formula; symmetry; theory; remark; average distance from the Cl site to its first coordination shell [Å]
KrCl2; P42/mnm; r2SCAN+rVV10; doubtful; 1.999